With RPBE//rev-vdW-DF2, we obtain for the elementary step CH₃NH₂* → CH₂NH₂* + H* at the Al/Ru-terminated (110) surface of RuAl (remark: not checked against measurements) a reaction energy (each species adsorbed separately) of 0.07 eV. With optB88-vdW//rev-vdW-DF2, we obtain for NiCl₂* + H* → NiCl* + HCl* on Al/Ni-terminated NiAl(110) with 12.8 H·nm⁻² preadsorbed (cell cross-section 0.94 nm^2) (remark: this method puts whole depositions too far uphill; the layer rearranges into a higher form than its reference, and a lower one may exist) a reaction energy (each species adsorbed separately) of 0.87 eV. With r2SCAN+rVV10//rev-vdW-DF2, we obtain for the CO* → C* + O* reaction on the mixed nickel/silicon-terminated NiSi(111) carrying 8.6 CO nm⁻² (cell cross-section 1.16 nm^2) (remark: not checked against measurements; the layer rearranges into a higher form than its reference, and a lower one may exist; the surface itself rearranges) a reaction energy (each species adsorbed separately) of -1.63 eV. Calculations on the ligand transfer Cl* + Zn(C2H5)2 → C2H5* + ZnCl(C2H5), which hands C2H5 to a top Cu atom (originally bonded to 3 Cl) on CuCl(110) (1.60 nm² cell) with HSE06-D3(BJ)//r2SCAN+rVV10 (remark: not checked against measurements; other bonds change too; the product has a lower form; the whole slab distorted, so it may not be the real surface) yield a reaction energy (from the separated reactants to the separated products) of 1.21 eV and a desorption energy of the gaseous product of 1.26 eV. Calculations on the elementary step CH₃C(O)O* + O* → CH₂C(O)O* + OH* on Pt(111) with r2SCAN+rVV10//rev-vdW-DF2 (remark: not checked against measurements) yield a reaction energy (each species adsorbed separately) of 0.55 eV. Calculations on the reaction Al(CH3)3Cl* → Al(CH3)3* + Cl* on Al/Cu-terminated η2-CuAl(001) (axes b < c < a) with RPBE//rev-vdW-DF2 (remark: this method puts whole depositions too far uphill) yield a reaction energy (each species adsorbed separately) of -0.16 eV. Calculations on CH₂OH* → HCHO* + H* on the Al-terminated Ni₂Al₃(101̄1) surface with RPBE//rev-vdW-DF2 (remark: not checked against measurements) yield a reaction energy (each species adsorbed separately) of -0.80 eV. With r2SCAN+rVV10, we obtain for the reaction O-H* + (O)2Ta(NMe2)3* → (O)3Ta(NMe2)2* + HNMe2 (later ligand exchange; following O-H* + Ta(NMe2)5 → O-Ta(NMe2)4* + HNMe2 and then O-H* + O-Ta(NMe2)4* → (O)2Ta(NMe2)3* + HNMe2; the grafted Ta is bonded to two O and one OH of the surface) on hydroxylated α-Al₂O₃(0001) with 15.3 bridging OH per nm² (slab area 1.37 nm² per cell) (remark: not checked against measurements) a reaction energy (to the separated products) of 2.08 eV, a reaction energy (to the separated products, at the best site found) of -0.11 eV, a reaction energy (to the adsorbed products, before desorption) of 0.40 eV and a desorption energy of the gaseous product of 1.68 eV.